Simulation summary

At the PBEsol + non-self-consistent spin-orbit coupling on rescaled r2SCAN geometries level, a freestanding 1.24 nm thick membrane with (10-10) surface orientation, made of ditantalum nitride (P-3m1) (14 atomic layers, both faces Ta-terminated and cut 0.89 Å above the next Ta layer) (remark: functionals differ widely on its moments) shows a density of states at the Fermi level of 0.778 states/(eV atom). According to rev-vdW-DF2, Zn_5/InP(110) (clean surface) (lowest form found, unreacted with the surface) (remark: the same calculation in r2SCAN+rVV10 missed its lab check; the intact adatom is only metastable; the flat form isn't level) has a binding energy per atom against isolated adatoms (positive if bound) of -0.02 eV and an energy to detach one atom as an isolated adatom of -0.05 eV. According to HSE06 on r2SCAN geometries, a Ga atom (bonded to 5 O at 1.92 to 2.13 Å) in amorphous oxide of In and Ga in the atomic ratio 2:1 (defect-free, quenched sample 7) (remark: such values missed their lab check; a learned potential made the glass) has a quadrupole coupling C_Q of ⁷¹Ga of 22.4 MHz. According to a mean-field microkinetic model on optB88-vdW//rev-vdW-DF2 (worse than guessing on published processes), the Ru(hfac)2(CO)2 plus B2H6 thermal ALD route to Ru on Ru(0001), precursor dosed first (doses: 10 Pa for 2 s then 100 Pa for 10 s, with 5 s purges, hfac: hexafluoroacetylacetonate) (remark: this model missed its lab check; the model has no sink for the precursor's carbon, so any that stays limits growth; no growth of Ru, with solid B favoured; that may be false, as this functional puts deposition too far uphill) has a net Ru growth per cycle (100 °C) of 0.00 atoms/nm², a net Ru growth per cycle (200 °C) of 0.00 atoms/nm², a net Ru growth per cycle (300 °C) of 0.00 atoms/nm² and a net Ru growth per cycle (400 °C) of 0.00 atoms/nm². At the r2SCAN with half a core hole level, an O atom (of a hydroxyl; neighbours Ga at 2.00 Å (which has 5 O), In at 2.22 Å (6 O), In at 2.32 Å (5 O); H at 0.991 Å; 0.99 Å from the defect) at interstitial H (charge +1; as a hydroxyl; nearest metals Ga at 2.5 Å, Ga at 2.6 Å, In at 2.8 Å, Ga at 2.8 Å and In at 2.9 Å) in amorphous oxide of In and Ga in the atomic ratio 1:5 (remark: such values missed their lab check; a learned potential made the glass) shows a shift of the onset of the O K-edge absorption (relative to the same atom without the defect) of 2.15 eV and a shift of the centroid of the O K-edge absorption (relative to the same atom without the defect) of 1.46 eV. At the transition-state theory with Eckart tunneling on ωB97M-V//ωB97X-D3(BJ) level, the gas-phase protolysis SiBr3NH2 + NH3 → SiBr2(NH2)2 + HBr (remark: this method missed its lab check on rates) shows a log10 of the rate constant in cm³ molecule⁻¹ s⁻¹ (100 °C, high-pressure limit) of -16.9, a log10 of the rate constant in cm³ molecule⁻¹ s⁻¹ (200 °C, high-pressure limit) of -16.4, a log10 of the rate constant in cm³ molecule⁻¹ s⁻¹ (300 °C, high-pressure limit) of -16.0 and a log10 of the rate constant in cm³ molecule⁻¹ s⁻¹ (400 °C, high-pressure limit) of -15.7. According to HSE06-D3(BJ)//r2SCAN+rVV10, the reaction Cu(dmpe)* + Cl* → Cu vacancy + CuCl(dmpe)(g) (dmpe = 1,2-bis(dimethylphosphino)ethane) at a top Cu atom (originally bonded to 3 Cl) on CuCl(110) (1.60 nm² cell) (remark: not checked against measurements; the whole slab distorted, so it may not be the real surface) has a desorption energy of the etch product of 3.17 eV. At the r2SCAN+rVV10 level, the reaction Si-O + NH3 → Si-NH2 + H-O of one molecule with one Si-O bond in amorphous phase of HfSiO4 (at one 1.62 Å bond picked as typical, with the attacked Si bonded to 4 O, and the leaving O to 2 Si at an angle of 133° to the bond) (remark: barely checked against measurements; a learned potential made the glass; other bonds change too; probably about 0.2 eV too low, to judge by coupled cluster on molecules; the search is unsure in glasses with a metal; includes the molecule's move from another atom, where it may react more easily; a higher saddle may lie on the way; the search may have missed a lower form) shows an activation barrier (from the molecule's lowest state beside the bond) of 1.54 eV.